## gaseous CH2C≡CH, name: propargyl radical
binary-encounter-Bethe (BEB) theory on G0W0 levels//ωB97X-D3(BJ) results
remark: not checked against measurements
total electron-impact ionization cross section at 70 eV: 7.12 Å²
total electron-impact ionization cross section at 100 eV: 6.87 Å²
total electron-impact ionization cross section at 200 eV: 5.39 Å²
total electron-impact ionization cross section at 500 eV: 3.13 Å²
total electron-impact ionization cross section at 1000 eV: 1.89 Å²

## gaseous Y(OH)(OEt)2, name: diethoxo(hydroxo)yttrium
binary-encounter-Bethe (BEB) theory on Hartree-Fock orbitals with an ωB97M-V threshold results
remark: not checked against measurements
total electron-impact ionization cross section at 70 eV: 19.9 Å²
total electron-impact ionization cross section at 100 eV: 19.9 Å²
total electron-impact ionization cross section at 200 eV: 16.3 Å²
total electron-impact ionization cross section at 500 eV: 9.81 Å²
total electron-impact ionization cross section at 1000 eV: 6.01 Å²

## gaseous SnMe3(OSiMe3), name: trimethyl(trimethylsiloxo)tin
binary-encounter-Bethe (BEB) theory on G0W0 levels//ωB97X-D3(BJ) results
remark: not checked against measurements
total electron-impact ionization cross section at 70 eV: 28.6 Å²
total electron-impact ionization cross section at 100 eV: 27.5 Å²
total electron-impact ionization cross section at 200 eV: 21.3 Å²
total electron-impact ionization cross section at 500 eV: 12.3 Å²
total electron-impact ionization cross section at 1000 eV: 7.39 Å²

## gaseous Al(MeCp)Me2, name: dimethyl(methylcyclopentadienyl)aluminium
binary-encounter-Bethe (BEB) theory on G0W0 levels//ωB97X-D3(BJ) results
remark: not checked against measurements
total electron-impact ionization cross section at 70 eV: 24.9 Å²
total electron-impact ionization cross section at 100 eV: 23.8 Å²
total electron-impact ionization cross section at 200 eV: 18.4 Å²
total electron-impact ionization cross section at 500 eV: 10.6 Å²
total electron-impact ionization cross section at 1000 eV: 6.37 Å²

## gaseous RuCpH(CO)2, name: dicarbonyl(cyclopentadienyl)hydridoruthenium
binary-encounter-Bethe (BEB) theory on G0W0 levels//ωB97X-D3(BJ) results
remark: not checked against measurements
total electron-impact ionization cross section at 70 eV: 23.9 Å²
total electron-impact ionization cross section at 100 eV: 23.6 Å²
total electron-impact ionization cross section at 200 eV: 19.2 Å²
total electron-impact ionization cross section at 500 eV: 11.5 Å²
total electron-impact ionization cross section at 1000 eV: 7.06 Å²

## gaseous Zn(SiH3)2, name: bis(silyl)zinc
binary-encounter-Bethe (BEB) theory on G0W0 levels//ωB97X-D3(BJ) results
remark: not checked against measurements
total electron-impact ionization cross section at 70 eV: 12.8 Å²
total electron-impact ionization cross section at 100 eV: 12.0 Å²
total electron-impact ionization cross section at 200 eV: 9.27 Å²
total electron-impact ionization cross section at 500 eV: 5.56 Å²
total electron-impact ionization cross section at 1000 eV: 3.45 Å²

## gaseous MoO2, name: molybdenum dioxide
binary-encounter-Bethe (BEB) theory on G0W0 levels//ωB97X-D3(BJ) results
remark: not checked against measurements
total electron-impact ionization cross section at 70 eV: 8.47 Å²
total electron-impact ionization cross section at 100 eV: 8.48 Å²
total electron-impact ionization cross section at 200 eV: 7.10 Å²
total electron-impact ionization cross section at 500 eV: 4.37 Å²
total electron-impact ionization cross section at 1000 eV: 2.70 Å²

## gaseous NbF3, name: niobium trifluoride
binary-encounter-Bethe (BEB) theory on G0W0 levels//ωB97X-D3(BJ) results
remark: not checked against measurements; a ground state's spin is unsure
total electron-impact ionization cross section at 70 eV: 7.87 Å²
total electron-impact ionization cross section at 100 eV: 8.23 Å²
total electron-impact ionization cross section at 200 eV: 7.33 Å²
total electron-impact ionization cross section at 500 eV: 4.75 Å²
total electron-impact ionization cross section at 1000 eV: 3.00 Å²

## gaseous InMe3, name: trimethylindium (TMIn)
binary-encounter-Bethe (BEB) theory on G0W0 levels//ωB97X-D3(BJ) results
remark: not checked against measurements
total electron-impact ionization cross section at 70 eV: 14.7 Å²
total electron-impact ionization cross section at 100 eV: 14.3 Å²
total electron-impact ionization cross section at 200 eV: 11.4 Å²
total electron-impact ionization cross section at 500 eV: 6.76 Å²
total electron-impact ionization cross section at 1000 eV: 4.14 Å²

## gaseous WHF, name: fluorohydridotungsten
binary-encounter-Bethe (BEB) theory on G0W0 levels//ωB97X-D3(BJ) results
remark: not checked against measurements
total electron-impact ionization cross section at 70 eV: 7.76 Å²
total electron-impact ionization cross section at 100 eV: 7.56 Å²
total electron-impact ionization cross section at 200 eV: 6.12 Å²
total electron-impact ionization cross section at 500 eV: 3.69 Å²
total electron-impact ionization cross section at 1000 eV: 2.26 Å²

## gaseous CuI, name: copper monoiodide
binary-encounter-Bethe (BEB) theory on G0W0 levels//ωB97X-D3(BJ) results
remark: not checked against measurements
total electron-impact ionization cross section at 70 eV: 8.80 Å²
total electron-impact ionization cross section at 100 eV: 8.68 Å²
total electron-impact ionization cross section at 200 eV: 7.36 Å²
total electron-impact ionization cross section at 500 eV: 4.78 Å²
total electron-impact ionization cross section at 1000 eV: 3.07 Å²

## gaseous MoH2F, name: fluorodihydridomolybdenum
binary-encounter-Bethe (BEB) theory on G0W0 levels//ωB97X-D3(BJ) results
remark: not checked against measurements
total electron-impact ionization cross section at 70 eV: 7.63 Å²
total electron-impact ionization cross section at 100 eV: 7.53 Å²
total electron-impact ionization cross section at 200 eV: 6.18 Å²
total electron-impact ionization cross section at 500 eV: 3.76 Å²
total electron-impact ionization cross section at 1000 eV: 2.32 Å²

## gaseous WCl2Br3, name: tribromodichlorotungsten
binary-encounter-Bethe (BEB) theory on G0W0 levels//ωB97X-D3(BJ) results
remark: not checked against measurements
total electron-impact ionization cross section at 70 eV: 24.7 Å²
total electron-impact ionization cross section at 100 eV: 23.3 Å²
total electron-impact ionization cross section at 200 eV: 17.6 Å²
total electron-impact ionization cross section at 500 eV: 9.96 Å²
total electron-impact ionization cross section at 1000 eV: 5.94 Å²

## gaseous TaCl4(acac), name: (acetylacetonato)tetrachlorotantalum
binary-encounter-Bethe (BEB) theory on G0W0 levels//ωB97X-D3(BJ) results
remark: not checked against measurements
total electron-impact ionization cross section at 70 eV: 33.5 Å²
total electron-impact ionization cross section at 100 eV: 32.5 Å²
total electron-impact ionization cross section at 200 eV: 25.8 Å²
total electron-impact ionization cross section at 500 eV: 15.1 Å²
total electron-impact ionization cross section at 1000 eV: 9.14 Å²

## gaseous Pd(NH2)(hfac), name: amido(hexafluoroacetylacetonato)palladium
binary-encounter-Bethe (BEB) theory on Hartree-Fock orbitals with an ωB97M-V threshold results
remark: not checked against measurements
total electron-impact ionization cross section at 70 eV: 20.6 Å²
total electron-impact ionization cross section at 100 eV: 21.8 Å²
total electron-impact ionization cross section at 200 eV: 19.6 Å²
total electron-impact ionization cross section at 500 eV: 12.8 Å²
total electron-impact ionization cross section at 1000 eV: 8.08 Å²